SrCaSn4 (P-3m1) was studied in r2SCAN meta-GGA, where its formation energy per atom equals -0.5 eV/atom.
InCoCuO₄ (Imma, No. 74) was studied in r²SCAN+U, where its crystallographic density Dx equals 6.54 g/cm3 and its decomposition energy ΔEd (compound minus competing phases) equals 110 meV atom⁻¹.
Fe3Sb2 (R-3m) was studied in r²SCAN+rVV10, where its crystallographic density Dx equals 8.13 g/cm3, its decomposition energy ΔEd (compound minus competing phases) equals 60 meV atom⁻¹, its cohesion energy equals 4.01 eV/atom and its density of states at the Fermi level equals 0.20 per eV per atom.
Within diffusion Monte Carlo on cohesion (with LDA's fixed nodes, against r²SCAN), cubic caesium potassium antimonide is found to have a DMC correction to E_coh of 0.07 eV/atom.
Zn₃Co₂Sb₄ (P2₁, No. 4) was studied in r²SCAN+rVV10, where its crystallographic density Dx equals 8.10 g/cm3, its decomposition energy ΔEd (compound minus competing phases) equals 77 meV atom⁻¹, its cohesion energy equals 2.95 eV/atom and its density of states at the Fermi level equals 0.15 per eV per atom.
Os₃Fe₆TiY₂B₆ (R-3m, No. 166) was studied in r2SCAN meta-GGA, where its atomic volume equals 12 A^3/atom.
Within r²SCAN+U, OsCr₂KO₆ (P6₃22, No. 182) is found to have an atomic volume of 15 A^3/atom.
Within HSE06 hybrid DFT, BiAg₂IO₆ (C2/m, No. 12) is found to have a calculated band gap Eg of 2.3 eV.